Simulation summary

With mBEEF, we obtain for the Sn_{P} defect (next to 1 Ga and 3 In) in ordered In0.8Ga0.2P0.4As0.6 (space group No. 1) (1 out of 6) (remark: doubtful: it includes the strain energy of another functional's geometry) an energy of substitution of 1.69 eV.
Calculations on Be substituting for Fe in FeCo2Ga (space group Fm-3m) (1 in 8) with PBEsol yield an energy of substitution of 0.01 eV.
Calculations on the Pb_{In} defect (8-fold site) in In (space group No. 176) (1 out of 24) with HSE06 (remark: doubtful: the cells may differ in a second way, such as a distortion that only some of them made, so their differences needn't come from the stated change) yield an energy of substitution of 0.00 eV.
Calculations on the Pt_{Au} defect in Pd3Au2In3 (space group No. 193) (1 out of 8) with PET-OMAD-S (machine-learned potential) yield an energy of substitution of -0.05 eV.
With SevenNet-0 (machine-learned potential), we obtain for the Cd_{Hg} defect in Cu2HgSiSeTe3 (space group No. 8) (1 out of 4) an energy of substitution of -0.60 eV.
Calculations on the Al_{Sn} defect in Sn3PtS7Te (space group No. 160) (1 out of 6) with PET-OMAD-S (machine-learned potential) yield an energy of substitution of -0.96 eV.
Calculations on the Sn_{In} defect (next to 1 N) in ordered In1.5Al0.5NAs (space group No. 8) (1 out of 12) with mBEEF (remark: doubtful: it includes the strain energy of another functional's geometry) yield an energy of substitution of 0.29 eV.
With r²SCAN, we obtain for the Bi_{S} defect in ordered Mg0.25Zn0.75S (space group No. 215) (1 out of 16) an energy of substitution of 4.11 eV.
Calculations on the Ga_{Au} defect (next to 2 Si) in Ba2Au3Si (space group No. 25) (1 out of 12) with SevenNet-l3i5 (machine-learned potential) yield an energy of substitution of 0.21 eV.
With r²SCAN, we obtain for the Al_{B} defect in BaAg2BSe4 (space group No. 121) (1 out of 4) an energy of substitution of -2.01 eV.
With r²SCAN, we obtain for the Nb_{W} defect in Sr2CaWN4 (space group No. 31) (1 out of 4) (remark: doubtful) an energy of substitution of 1.09 eV.
With WC, we obtain for the Se_{Br} defect (4-fold site) in RbCu2Br3 (space group No. 63) (1 out of 12) (remark: doubtful: it includes the strain energy of another functional's geometry) an energy of substitution of 0.89 eV.
With mBEEF, we obtain for Si substituting for Al (site 1 of 2) in Ga4Al3Sb7 (space group P1) (1 in 6) (remark: doubtful: it includes the strain energy of another functional's geometry) an energy of substitution of 1.78 eV.
With PET-OMat-S (machine-learned potential), we obtain for the Se_{Cl} defect in EuBi2O4Cl (space group No. 123) (1 out of 4) an energy of substitution of 2.62 eV.
With PET-OMat-S (machine-learned potential), we obtain for the Au_{Ir} defect (site 2 of 2) in WFeIr6 (space group No. 123) (1 out of 24) an energy of substitution of 1.23 eV.
Calculations on the As_{S} defect (site 4 of 7) in Cd4Zn3S7 (space group No. 44) (1 out of 14) with AM05 (remark: doubtful: it includes the strain energy of another functional's geometry) yield an energy of substitution of 2.42 eV.
Calculations on the Te_{P} defect (site 4 of 6) in RuP3 (space group No. 2) (1 out of 36) with r²SCAN+D3(BJ)-ATM yield an energy of substitution of 3.10 eV.
Calculations on the Ge_{Al} defect in AlSb (space group No. 216) (1 out of 27) with LDA (remark: doubtful: it includes the strain energy of another functional's geometry) yield an energy of substitution of 1.11 eV.
Calculations on the W_{Ta} defect (8-fold site) in Ta4Al3 (space group No. 191) (1 out of 16) with mBEEF (remark: doubtful: it includes the strain energy of another functional's geometry) yield an energy of substitution of 0.42 eV.
With r²SCAN, we obtain for the Al_{Ni} defect (site 1 of 2) in HfTaNi6 (space group No. 187) (1 out of 18) an energy of substitution of 0.33 eV.
With HSE06, we obtain for the Bi_{V} defect in V3S4 (space group No. 176) (1 out of 12) (remark: doubtful: the cell isn't fully relaxed) an energy of substitution of 4.92 eV.
With LDA, we obtain for the Cl_{O} defect in ScCuOS (space group No. 166) (1 out of 8) (remark: doubtful: it includes the strain energy of another functional's geometry) an energy of substitution of 4.71 eV.
Calculations on Cl substituting for B in YB (space group R-3m) (1 in 14) with HSE06 yield an energy of substitution of 1.04 eV.
Calculations on the K_{Cs} defect in Cs2Sb2Al2O7 (space group No. 164) (1 out of 6) with LDA (remark: doubtful: it includes the strain energy of another functional's geometry) yield an energy of substitution of 0.20 eV.
Calculations on the S_{N} defect (site 2 of 3) in Hf3Zr4N7 (space group No. 146) (1 out of 14) with MACE-MPA-0 (machine-learned potential) yield an energy of substitution of 2.08 eV.
With PET-OMat-S (machine-learned potential), we obtain for the Mo_{Ta} defect in MgTa2Pd9 (space group No. 123) (1 out of 8) an energy of substitution of 1.98 eV.
Calculations on the Cl_{S} defect (next to 1 Re and 2 W) in a sheet of TaWReS6 (1 out of 30) with r²SCAN+rVV10 yield an energy of substitution of 1.14 eV.
Calculations on the Be_{Fe} defect in rhombohedral BiFeO3 (space group No. 161) (1 out of 8) with HSE06 (remark: doubtful: it includes the strain energy of another functional's geometry) yield an energy of substitution of 0.94 eV.
Calculations on the Y_{La} defect in LaIr (space group No. 194) (1 out of 16) with r²SCAN yield an energy of substitution of 0.03 eV.
Calculations on the Ge_{Ga} defect in CrGaF4 (space group No. 15) (1 out of 6) with r²SCAN (remark: doubtful) yield an energy of substitution of 1.04 eV.
With PBEsol, we obtain for the N_{C} defect in La5Pb3C (space group No. 193) (1 out of 4) an energy of substitution of -2.77 eV.
With r²SCAN+rVV10, we obtain for the Bi_{Mo} defect in W2MoS4Se2 (space group No. 187) (1 out of 4) an energy of substitution of 6.47 eV.